Compound & Case & Functional & Remark & Enthalpy relative to the separated reactants at 298 K [kJ/mol] \\
\hline
reactant complex of the gas-phase reaction Mo(MeCp)(CO)(NO) + Si(OH)(NH2)3 → MoH(OSi(NH2)3)(MeCp)(CO)(NO) & singlet; second reactant: a molecular model of a silanol on nitride; surface modeled: silicon nitride & ωB97M-V//ωB97X-D3(BJ) & not checked against measurements & -162.3 \\
an intermediate of the gas-phase ligand exchange Al(CH3)2Cl + Al(C2H5)3 → Al(C2H5)(CH3)Cl + Al(C2H5)2(CH3) & singlet, with both the old and the new bonds & ωB97M-V//ωB97X-D3(BJ) & not checked against measurements & -89.1 \\
reactant complex (MoO$_2$Br$_2$ + SiF(OSiH$_3$)$_3$ → MoO(OSi(OSiH$_3$)$_3$)Br$_2$F, gas phase) & singlet; second reactant: a molecular model of a fluoride; surface modeled: silica & r2SCAN-D4//ωB97X-D3(BJ) & not checked against measurements & -22.2 \\
the reactant complex of the gas-phase reaction Ru(C2H5)Cp(CO)2 + SiF(OSiH3)3 → RuCpF(CO)2 + Si(OSiH3)3(CH2CH3) & singlet; second reactant: a molecular model of a fluoride; surface modeled: silica & PW6B95-D3(BJ)//ωB97X-D3(BJ) & not checked against measurements & -28.3 \\
intermediate of the gas-phase ligand exchange Ir(MeCp)(chd) + AlH3 → IrH(chd) + AlH2(MeCp) & singlet, with both the old and the new bonds; chd: 1,3-cyclohexadiene & ωB97M-V//ωB97X-D3(BJ) & not checked against measurements & -85.3 \\
pre-reaction complex of the gas-phase insertion RuOF$_4$ + SiH$_2$ → RuO(SiH$_2$F)F$_3$ & spin multiplicity 1 & PBE0-D3(BJ)//ωB97X-D3(BJ) & not checked against measurements; spin-contaminated & -296.6 \\
intermediate of the gas-phase abstraction MoO2I2 + SiCl3 → MoO2I + SiCl3I & doublet, with both the old and the new bonds & PBE0-D3(BJ)//ωB97X-D3(BJ) & not checked against measurements & -73.7 \\
association complex formed by RhCl(PF3)2 and Al(CH3)3 in the gas phase before they exchange ligands to yield Rh(CH3)(PF3)2 and Al(CH3)2Cl & singlet & PBE0-D3(BJ)//ωB97X-D3(BJ) & not checked against measurements & -138.7 \\
pre-reactive complex for Al(CH$_3$)$_3$ + Si(NH$_2$)(OSiH$_3$)$_3$ → Al(NHSi(OSiH$_3$)$_3$)(CH$_3$)$_2$ + CH$_4$ (gas phase) & singlet; second reactant: a molecular model of an amino group on oxide; surface modeled: silicon oxynitride & r2SCAN-D4//ωB97X-D3(BJ) & not checked against measurements & -90.3 \\
the reactant complex of the gas-phase ligand exchange WH2Cp2 + Al(CH3)3 → WH(CH3)Cp2 + AlH(CH3)2 & singlet & r2SCAN-D4//ωB97X-D3(BJ) & not checked against measurements & -69.4 \\
reactant complex of the gas-phase insertion Ru(CH3)Cp(CO)2 + SiH2 → Ru(SiH2CH3)Cp(CO)2 & spin multiplicity 1 & ωB97M-V//ωB97X-D3(BJ) & not checked against measurements & -58.8 \\
Ni(PF$_3$)$_3$···HCl precursor complex on the gas-phase oxidative-addition pathway to NiHCl(PF$_3$)$_3$ & spin multiplicity 1 & PBE0-D3(BJ)//ωB97X-D3(BJ) & not checked against measurements & -37.2 \\
reactant adduct in the vapor-phase ligand-exchange step Pt(CH$_2$CHCH$_2$)$_2$ + Al(CH$_3$)$_3$ → Pt(CH$_2$CHCH$_2$)(CH$_3$) + Al(CH$_2$CHCH$_2$)(CH$_3$)$_2$ & spin multiplicity 1 & PBE0-D3(BJ)//ωB97X-D3(BJ) & not checked against measurements & -49.5 \\
pre-reaction complex of the gas-phase insertion MoOCl$_4$ + SiCl$_2$ → MoO(SiCl$_3$)Cl$_3$ & spin multiplicity 1 & r2SCAN-D4//ωB97X-D3(BJ) & not checked against measurements & -38.7 \\
reactant complex of the gas-phase reaction HfCpCl3 + Si(OH)(NH2)3 → Hf(OSi(NH2)3)CpCl2 + HCl & singlet; second reactant: a molecular model of a silanol on nitride; surface modeled: silicon nitride & PW6B95-D3(BJ)//ωB97X-D3(BJ) & not checked against measurements & -109.0 \\
the product complex of the gas-phase reaction CH3C(O)OH + Si(OH)3(Si(OH)3) → SiH(OH)3 + Si(OH)3(OC(O)(CH3)) & singlet; second reactant: a molecular model of an oxygen vacancy, which is an Si-Si bond; surface modeled: silica & ωB97M-V//ωB97X-D3(BJ) & not checked against measurements & -182.7 \\